- 4H-SiC (P6₃mc), S–Be complex (S_C–Be_Si), 4H polytype, charge +1, spin 1/2, on the hexagonal site of Si and the quasi-cubic site of C, about C1 symmetry, nucleus: C with 3 Si at 1.87 Å and 1 Be at 2.08 Å, with the most spin: PBEsol on HSE06 geometries isotropic ¹³C hyperfine coupling a 22.9 MHz, axial ¹³C hyperfine coupling b (A∥ = a + 2b) 25.9 MHz, net spin on the atom (in its Voronoi cell) 0.275 electrons
- C (Fd-3m), substitutional Ni dopant (Ni_C), charge -2, spin 1, about C3v symmetry, nucleus: C with 4 C at 1.54 to 1.55 Å, 2.96 Å from the atom with the most spin, mean of 3 alike: DFT-HSE06 isotropic ¹³C hyperfine coupling a 3.41 MHz, axial ¹³C hyperfine coupling b (A∥ = a + 2b) 0.50 MHz, net spin on the atom (in its Voronoi cell) 0.009 electrons, net s spin on the atom (in its PAW sphere) 0.001 electrons, net p spin on the atom (in its PAW sphere) 0.005 electrons